Calculated properties

trigonal Ta5Al3C (space group No. 162), Zn substituting for Al (ZnAl), 1 in 18
functional: GGA-PBEsol
substitution energy E_sub: 0.6 eV

monoclinic Ag3SiF7 (space group No. 8), Pb substituting for Ag (PbAg) (3-fold site), 1 in 9
functional: HSE
remark: doubtful: it includes the strain energy of another functional's geometry
substitution energy E_sub: -1.0 eV

tetragonal In2GaAs2Sb (space group No. 119), Hf substituting for In (HfIn), 1 in 10
functional: r2SCAN+rVV10+SOC
remark: doubtful: it includes the strain energy of another functional's geometry
substitution energy E_sub: 0.8 eV

monoclinic Sc4GaAl3N8 (space group No. 8), Mg substituting for Sc (MgSc) (site 4 of 4), 1 in 8
functional: GGA-PBEsol
substitution energy E_sub: 3.5 eV